{"compound": "hydroxylated (0001) surface of α-quartz SiO2 (geminal silanols, 9.7 OH/nm²)", "system": "ordered monolayer of the silanetriol C4H12O3Si (O-H* + R-Si(OH)3 → O-Si(OH)2R* + H2O, R = butyl), packing density 4.87 molecules/nm², 1 per supercell", "method": "rev-vdW-DF2", "remark": "not checked against measurements; the silanes aren't cross-linked; includes a rearrangement of the surface", "grafting energy per molecule from the vapour onto the ungrafted surface (favourable when negative) [eV]": -0.72, "grafting energy per unit area from the vapour onto the ungrafted surface (negative = favourable) [eV/nm²]": -3.5}
{"compound": "bare (0001)-oriented α-Al2O3 substrate", "system": "ordered monolayer of the amine C6H7N (R-NH2 → RNH2*, R = phenyl), packing density 3.41 molecules/nm², 2 per supercell", "method": "r2SCAN+rVV10 on rev-vdW-DF2 geometries", "remark": "not checked against measurements", "grafting energy per molecule from the vapour onto the ungrafted surface (favourable when negative) [eV]": -1.98}
{"compound": "clean Ag(111)", "system": "ordered monolayer of the carboxylic acid C9H18O2 (R-COOH → RCOO* + ½ H2, R = octyl), packing density 3.97 molecules/nm², 2 per supercell", "method": "optB88-vdW on rev-vdW-DF2 geometries", "remark": "not checked against measurements", "grafting energy per molecule from the vapour onto the ungrafted surface (favourable when negative) [eV]": -1.22}
{"compound": "clean (001) surface of monoclinic WO3", "system": "ordered monolayer of the carboxylic acid C9H18O2 (R-COOH → RCOO* + H*, R = octyl, H* on a surface anion), packing density 1.84 molecules/nm², 1 per supercell", "method": "optB88-vdW on rev-vdW-DF2 geometries", "remark": "not checked against measurements; protons moved, so the layer isn't quite the equation's product", "grafting energy per molecule from the vapour onto the ungrafted surface (favourable when negative) [eV]": -2.13}